Simulation summary

ωB97X-D3(BJ) gives gaseous Ru(NH3)⁻ (quartet, in loosely held pieces, anion of: ammineruthenium) a Ru-N internuclear distance of 3.444 angstrom. ωB97X-D3(BJ) predicts that the transition state of the gas-phase reaction Ru(cyclo[CHCHCHCHN])(EtCp) + Si(OH)(NH2)3 → Ru(OSi(NH2)3)(EtCp) + cyclo[CHCHCHCHNH] (singlet path; second reactant: a molecular model of a silanol on nitride; surface modeled: silicon nitride) (remark: another of the model's groups binds in the highest saddle, which may lie too low) has a r_Ru–N (breaking bond) of 2.24 angstrom, a Mayer bond order (MBO) of the Ru–N bond being broken of 0.32, a r_H–O (breaking bond) of 1.20 angstrom, a Mayer bond order (MBO) of the H–O bond being broken of 0.52, an incipient Ru–O bond distance of 2.27 angstrom and a Mayer bond index for the forming Ru-O bond of 0.33. ωB97X-D3(BJ) predicts that gaseous Ru(NH2)3⁺ (singlet, cation of: triamidoruthenium) (remark: a ground state's spin is unsure) has a Ru(center)–N(ligand) distance of 1.815 angstrom, a minimum N-Ru-N angle of 110 ° and a max. bond angle N-Ru-N of 114 °. ωB97X-D3(BJ) gives the gas-phase reaction Ru(EtCp)2 + Si(NH2)4 → Ru(NHSi(NH2)3)(EtCp) + EtCpH (second reactant: a molecular model of an amino group; surface modeled: silicon nitride; EtCpH: 1-ethylcyclopentadiene) (remark: the new group bends back onto the metal, which a surface may not allow) a Ru-N bond length in the first product (bond formed by the reaction) of 1.97 angstrom, a MBO of the newly formed Ru–N bond in product 1 of 0.65 and a Hirshfeld charge of Ru in the first product of 0.30 e. ωB97X-D3(BJ) gives the transition state of the gas-phase ligand exchange Ru(Me-amd)2(CO)2 + Al(CH3)3 → Ru(Me-amd)(CH3)(CO)2 + Al(Me-amd)(CH3)2 (singlet path, step 2 of 2; Me-amd: N,N'-dimethylacetamidinate) a Ru-N bond length (bond that breaks during the reaction) of 2.20 angstrom, a MBO(Ru–N) for the bond broken during the reaction of 0.27, an Al-C bond length (bond that breaks during the reaction) of 2.46 angstrom, a MBO(Al–C) for the bond broken during the reaction of 0.24, a Ru-C bond distance (bond that forms during the reaction) of 2.10 angstrom and a Mayer bond order for the ruthenium–carbon bond established in the course of the reaction of 0.92. ωB97X-D3(BJ) predicts that the reactant complex of the gas-phase reaction Ru(cyclo[CHCHCHCHN])(EtCp) + Si(NH2)4 → Ru(EtCp)(NH2) + Si(NH2)3(cyclo[NCHCHCHCH]) (singlet; second reactant: a molecular model of an amino group; surface modeled: silicon nitride) has a Ru-N bond length (bond that breaks during the reaction) of 2.18 angstrom, a MBO(Ru–N) for the bond broken during the reaction of 0.40, a Si-N bond length (bond that breaks during the reaction) of 1.72 angstrom, a MBO(Si–N) for the bond broken during the reaction of 1.13, a Ru-N bond distance (bond that forms during the reaction) of 4.10 angstrom and a Mayer bond order for the ruthenium–nitrogen bond established in the course of the reaction of 0.00. ωB97X-D3(BJ) predicts that the reactant complex of the gas-phase oxygen transfer Ru(C6H6) + N2O → RuO(C6H6) + N2 (in the S = 1 spin state) has a Ru–N bond length (additional bond between the reactants) of 2.20 angstrom, a Ru–N Mayer BO (additional inter-reactant bond) of 0.43, a Hirshfeld partial charge summed over the first reactant's atoms of 0.39 e and a net spin population on the first reactant fragment of 1.03. ωB97X-D3(BJ) predicts that the product complex of the gas-phase silylation Ru(Me-amd)2(CO)2 + SiH4 → Ru(Me-amd)(SiH3)(CO)2 + HMe-amd (singlet; HMe-amd: N,N'-dimethylacetamidine, Me-amd: N,N'-dimethylacetamidinate) has a Ru-N bond length (bond that breaks during the reaction) of 2.17 angstrom, a MBO(Ru–N) for the bond broken during the reaction of 0.36, a H-Si bond length (bond that breaks during the reaction) of 2.92 angstrom, a MBO(H–Si) for the bond broken during the reaction of 0.00, a Ru-Si bond distance (bond that forms during the reaction) of 2.36 angstrom and a Mayer bond order for the ruthenium–silicon bond established in the course of the reaction of 0.97. ωB97X-D3(BJ) gives the reactant complex of the gas-phase ligand exchange Ru(Me-amd)2(CO)2 + SiH2Cl2 → Ru(Me-amd)Cl(CO)2 + SiH2ClN(C(CH3)(NCH3))(CH3) (singlet; Me-amd: N,N'-dimethylacetamidinate) a Ru-N bond length (bond that breaks during the reaction) of 2.11 angstrom, a MBO(Ru–N) for the bond broken during the reaction of 0.43, a Si-Cl bond length (bond that breaks during the reaction) of 2.20 angstrom, a MBO(Si–Cl) for the bond broken during the reaction of 0.93, a Ru-Cl bond distance (bond that forms during the reaction) of 3.52 angstrom and a Mayer bond order for the ruthenium–chlorine bond established in the course of the reaction of 0.06. ωB97X-D3(BJ) gives the transition state of the gas-phase reaction Ru(cyclo[CHCHCHCHN])(EtCp) + Si(NH2)4 → Ru(EtCp)(NH2) + Si(NH2)3(cyclo[NCHCHCHCH]) (singlet path, step 1 of 2; second reactant: a molecular model of an amino group; surface modeled: silicon nitride) a Ru-N bond length (bond that breaks during the reaction) of 2.80 angstrom, a MBO(Ru–N) for the bond broken during the reaction of 0.10, a Si-N bond length (bond that breaks during the reaction) of 1.75 angstrom, a MBO(Si–N) for the bond broken during the reaction of 1.04, a Ru-N bond distance (bond that forms during the reaction) of 2.59 angstrom and a Mayer bond order for the ruthenium–nitrogen bond established in the course of the reaction of 0.18. ωB97X-D3(BJ) gives the gas-phase reaction RuCp2 + Si(NH2)4 → Ru(NHSi(NH2)3)Cp + CpH (second reactant: a molecular model of an amino group; surface modeled: silicon nitride) (remark: the new group bends back onto the metal, which a surface may not allow) a Ru-N bond length in the first product (bond formed by the reaction) of 1.97 angstrom, a MBO of the newly formed Ru–N bond in product 1 of 0.68 and a Hirshfeld charge of Ru in the first product of 0.30 e. ωB97X-D3(BJ) predicts that the reactant complex of the gas-phase reaction Ru(cyclo[CHCHCHCHN])(EtCp) + Si(OH)4 → Ru(OSi(OH)3)(EtCp) + cyclo[CHCHCHCHNH] (singlet; second reactant: a molecular model of a silanol, in a model with no Si-H; surface modeled: silica) has a Ru-N bond length (bond that breaks during the reaction) of 2.17 angstrom, a MBO(Ru–N) for the bond broken during the reaction of 0.39, a H-O bond length (bond that breaks during the reaction) of 0.99 angstrom, a MBO(H–O) for the bond broken during the reaction of 0.91, a Ru-O bond distance (bond that forms during the reaction) of 4.05 angstrom and a Mayer bond order for the ruthenium–oxygen bond established in the course of the reaction of 0.00. ωB97X-D3(BJ) predicts that the gas-phase protolysis RuCp2 + N2H4 → Ru(NH2NH)Cp + CpH has a Ru-N bond length in the first product (bond formed by the reaction) of 1.89 angstrom, a MBO of the newly formed Ru–N bond in product 1 of 1.05, a Hirshfeld charge of Ru in the first product of 0.26 e, a H-C distance (new bond, second product) of 1.11 angstrom and a Mayer bond order (MBO) of the newly formed H–C bond in the second product of 0.92. ωB97X-D3(BJ) predicts that gaseous Ru(tBu-dad)⁻ (doublet, anion of: (1,4-di-tert-butyl-1,4-diazabutadiene)ruthenium) has a Ru(center)–N(ligand) distance of 1.935 angstrom and a nitrogen–ruthenium–nitrogen angle of 83 °.